Simulation summary

r2SCAN+rVV10 gives CuAu-ordered CuGaS₂ [#115] a shear modulus of 38 GPa and a Young's modulus of 101 GPa.
r2SCAN+rVV10 gives LiPbPt [#216] a shear modulus of 10 GPa and a Young's modulus of 28 GPa.
r2SCAN gives Cu₆Ga₆Hf [#71] a shear modulus of 72 GPa and a Young's modulus of 183 GPa.
r2SCAN gives B₂O₁₁Ti₄ [#13] a shear modulus of 78 GPa and a Young's modulus of 201 GPa.
r2SCAN gives Ba₃In₄O₉ [#155] a shear modulus of 48 GPa and a Young's modulus of 127 GPa.
r2SCAN+U gives Mg₈Mo₁₆NO₃₁ [#8] a shear modulus of 44 GPa and a Young's modulus of 120 GPa.
r2SCAN+rVV10 predicts that BaN₅W₄ [#123] has a shear modulus of 153 GPa and a Young's modulus of 367 GPa.
r2SCAN predicts that In₃Pt₂ [#164] has a shear modulus of 47 GPa and a Young's modulus of 126 GPa.
LDA gives RuZn [P4/nmm] a shear modulus of 93 GPa and a Young's modulus of 242 GPa.
r2SCAN predicts that Co₂O₄Pd [#164] has a shear modulus of 46 GPa and a Young's modulus of 118 GPa.
r2SCAN gives CaKLu₄NaO₈ [#11] a shear modulus of 28 GPa and a Young's modulus of 75 GPa.
r2SCAN gives Fe₃Ir [#225] a shear modulus of 94 GPa and a Young's modulus of 247 GPa.
r2SCAN predicts that Li2PbO3 [C2/m] has a shear modulus of 40 GPa and a Young's modulus of 103 GPa.
r2SCAN gives Au₃GaNi₂Zn₂ [#129] a shear modulus of 25 GPa and a Young's modulus of 72 GPa.
r2SCAN gives Ba₂CsO₆Re [#14] a shear modulus of 22 GPa and a Young's modulus of 59 GPa.
r2SCAN predicts that Ti2PS2 [R-3m] has a shear modulus of 27 GPa and a Young's modulus of 66 GPa.
r2SCAN predicts that CScZr [#129] has a shear modulus of 93 GPa and a Young's modulus of 223 GPa.
r2SCAN predicts that O₁₂TcTi₅ [#113] has a shear modulus of 112 GPa and a Young's modulus of 290 GPa.
r2SCAN+U gives O₄PdW [#2] a shear modulus of 47 GPa and a Young's modulus of 123 GPa.
PBEsol predicts that CaGeZn [#194] has a shear modulus of 43 GPa and a Young's modulus of 103 GPa.
r2SCAN+rVV10 gives Ba₄Te₃ [#221] a shear modulus of 15 GPa and a Young's modulus of 39 GPa.
r2SCAN predicts that Au₂MgSc [#225] has a shear modulus of 38 GPa and a Young's modulus of 103 GPa.
r2SCAN predicts that Nb₂O₇Y₂ [#109] has a shear modulus of 72 GPa and a Young's modulus of 190 GPa.
r2SCAN predicts that Ge₄Zr₅ [#193] has a shear modulus of 85 GPa and a Young's modulus of 209 GPa.